Calculated properties

crystal	space group	system	theory	remark	result
orthorhombic vanadium selenide VSe5	Cmcm	-	HSE12s	-	net magnetic moment 0.17 μB per atom
orthorhombic zirconium cobalt nickel silicide ZrCo3Ni3Si6	Cmm2	-	PBEsol	-	mean distance from Ni to its 10 nearest neighbours 2.419 Å
Cu2ZnSnSe4	I-42m	Rh substituting for Cu, 25% Rh	r2SCAN	-	net spin moment of the cell 2.083 μB; largest spin moment on one atom 1.266 μB
tetragonal yttrium tantalum germanide YTaGe	P4/nmm	-	vdW-DF3-opt1	-	density of states within about 0.2 eV of the Fermi level 0.996 states/eV per atom
hexagonal Zr5Sb3P	P63/mcm	neutral P monovacancy, 36-atom cell	r2SCAN	-	density of states within about 0.4 eV of the Fermi level 0.530 states/eV per atom
monoclinic Zr7CN6	C2/m	neutral N monovacancy (site 2 of 3), 42-atom cell	SOGGA	-	density of states within about 0.4 eV of the Fermi level 0.318 states/eV per atom
rhombohedral CaZnPH	R-3m	(11-20) face, 4.0 Å film	r2SCAN	-	ionization potential 4.56 eV
orthorhombic RbAu2PSe4	I222	-	TM	doubtful: it includes the strain energy of another functional's geometry	formation energy -0.28 eV per atom